First-principles data

PBEsol at r2SCAN's lattice run on diamond cubic Si (space group Fd-3m), Sb on Si's site next to interstitial N, charge +2, Cs symmetry finished: N–Si separation averaged over 2 neighbours of the defect's nitrogen atom (64-site supercell, single-k-point sampling) = 1.730 Å